Formula  Space group  System  Method  Remark  Result
AgAl₃  P1̄, no. 2  Agᵢ⁰ center, supercell of 32 atoms  PBE  -  electronic density of states near the Fermi level (within about 0.4 eV) 0.349 states/eV per atom
Co₅Fe₇Ni₂  Cmmm, no. 65  -  optB88-vdW  -  electronic density of states near the Fermi level (within about 0.4 eV) 1.034 states/eV per atom; electron spin polarization in an energy window around EF -69.02 %; maximum spin magnetic moment on a single atom 2.720 μ_B
rock-salt HfN  Fm3̄m, no. 225  V_Hf⁰ center, supercell of 32 atoms  r²SCAN  -  electronic density of states near the Fermi level (within about 0.4 eV) 0.277 states/eV per atom
CNTi₂  R3̄m, no. 166  Mn_Ti center, 1 out of 14  PBE  -  electronic density of states near the Fermi level (within about 0.4 eV) 0.353 states/eV per atom; electron spin polarization in an energy window around EF -3.80 %; total magnetic moment per cell 1.271 μ_B; maximum spin magnetic moment on a single atom 1.708 μ_B
F₆IrRb₂  P3̄m1, no. 164  Irᵢ⁰ center, supercell of 27 atoms  PBE  doubtful  electronic density of states near the Fermi level (within about 0.4 eV) 0.330 states/eV per atom; electron spin polarization in an energy window around EF -52.21 %
CSi  I4/mmm, no. 139  V_C⁰ center, 32-atom simulation cell, +2% equibiaxial strain parallel to (001)  GFN1-xTB (tight binding)  -  electronic density of states near the Fermi level (within about 0.4 eV) 0.169 states/eV per atom
C₂Hf₃N₃Zr₂  Cm, no. 8  V_Hf⁰ center (site 3 of 3), supercell of 30 atoms  PBE  -  electronic density of states near the Fermi level (within about 0.4 eV) 0.203 states/eV per atom
AgZn  R3̄m, no. 166  -  PW91  -  electronic density of states near the Fermi level (within about 0.4 eV) 0.274 states/eV per atom